HSE06 run on gallium antimonide-I, La-for-Ga substitution (La_Ga), Δμ_i = 0 for all elements, relative to the elemental phases (remark: an unsure finite-size correction; not converged with the cell's size; a hybrid suits this metal reservoir poorly; not checked against measurements) finished: ΔE_f(q = +2) with the Fermi energy at the VBM = -0.20 eV
a mean-field microkinetic model on optB88-vdW//rev-vdW-DF2 (worse than guessing on published processes) run on thermal ALD of Ru on Ru(0001) from Ru(CH3)Cp(CO)2, then N2H4, doses: 10 Pa for 2 s then 100 Pa for 10 s, with 5 s purges (remark: this model missed its lab check; the model has no sink for the precursor's carbon, so any that stays limits growth; no growth of Ru, with solid C favoured; that may be false, as this functional puts deposition too far uphill) finished: net Ru deposition per ALD cycle at 100 °C = 0.00 atoms/nm², net Ru deposition per ALD cycle at 200 °C = 0.00 atoms/nm², net Ru deposition per ALD cycle at 300 °C = 0.00 atoms/nm²